## AsInSeZn in #160, +1.5% biaxial strain in the (0001) plane
r2SCAN meta-GGA results
median optical transition energy: 4.304 eV
energy difference ΔE with respect to the unstrained lattice: 4.153 meV atom⁻¹
mean in-plane normal stress in the tension-positive convention: 1.740 GPa

## CuC2N3 in Cmcm, +3.6% shear strain between [001] and [100]
rev-vdW-DF2 results
median optical transition energy: 5.019 eV
energy difference ΔE with respect to the unstrained lattice: 0.015 meV atom⁻¹
shear stress component: 0.011 GPa

## GaSeCl in Pmmn
rev-vdW-DF2 results
median optical transition energy: 4.472 eV

## CaNbVO6 in Cm
r²SCAN+rVV10 results
median optical transition energy: 6.660 eV

## SrMg2Te3 in P-3m1
HSE06+BSE results
median optical transition energy: 4.257 eV

## skippenite (Bi2Se2Te) in R-3m, +1.2% uniaxial strain along [0001]
DFT-LDA results
median optical transition energy: 2.175 eV
hole eff. mass (directional harmonic avg.): 0.638 m₀

## HgSSi in #156
HSE06+BSE results
median optical transition energy: 2.091 eV

## 4H-germanium
MVS results
median optical transition energy: 4.228 eV

## cubic PbZrO3 in Pm-3m
GGA-PBEsol results
median optical transition energy: 5.685 eV

## Ga6InP4Sb3 in #8, +1.5% uniaxial strain along [010]
r2SCAN meta-GGA results
median optical transition energy: 3.791 eV
energy difference ΔE with respect to the unstrained lattice: 1.686 meV atom⁻¹
axial stress under uniaxial loading (tensile positive): 1.544 GPa

## delafossite silver aluminium oxide in #166, +0.75% uniaxial strain along [11-20]
HSE06+BSE results
median optical transition energy: 5.315 eV

## Ag2CdGeS4 in Pmn21
GGA-PBEsol results
median optical transition energy: 4.819 eV